DFT results

compound	space group	case	theory	remark	result	experiment
cubic perovskite strontium zirconium oxide	-	-	PBEsol	-	electron effective mass m* 0.48 m_0	-
Ag2Cl	P-3m1	-	LDA	-	DOS(EF) 0.182 states/eV per atom; mean Fermi speed 8.375 10⁵ m/s	-
SnMoS2Se2	P3m1	-0.75% biaxial strain in the (0001) plane	LDA	-	electronic DOS in a window of about ±0.4 eV centered on the Fermi energy 0.212 states/eV per atom	-
TiSiO4	F-43m	at 6 GPa	r2SCAN	-	electron effective mass m* 3.38 m_0	-
paraelectric LN	-	-1.5% (0001) biaxial strain	PBEsol	-	strain energy per atom 4.755 meV per atom; avg. in-plane stress (+ = tension) -4.518 GPa	-
Al7N2P3As2	Imm2	-	PW91	-	mean atomic volume 18.2 Å³/atom	-
titanium(IV) sulfide	P-3m1	-	PBE+D3(BJ)	-	density 3.462 g/cm3; mean nearest-neighbour (NN) spacing 2.410 Å; unit cell dimension a 3.359 Å; lattice constant c 5.498 Å; average of the 6 shortest interatomic distances from the Ti site 2.410 Å	density = 3.22 g/cm³ (approximate), a = 3.407, c = 5.689 Å
La2NP	R-3m	-3% (0001) biaxial strain	PBE	doubtful	electronic DOS in a window of about ±0.2 eV centered on the Fermi energy 0.181 states/eV per atom	-
SbGaAs2	Cm	-	PBEsol	-	formation energy from the elements -0.05 eV per atom	-
TiSn2S2Se4	P3m1	+2% [11-20] uniaxial strain	PBE+D3(BJ)	-	strain energy per atom 2.647 meV per atom; stress along the uniaxial loading direction (positive for tension) 1.809 GPa	-
W8CoPtSi2	P422	-	SevenNet-0 (machine-learned potential)	-	Voigt–Reuss–Hill shear modulus 55.40 GPa; E_Hill 155.5 GPa; elastic constant C11 349.7 GPa; elastic constant C12 293.8 GPa; elastic constant C13 209.4 GPa; elastic constant C33 322.2 GPa	-
AgInI2	I4/mcm	+1% (110) biaxial strain	HSE06@PBE	-	calculated direct gap Eg,dir 1.359 eV	-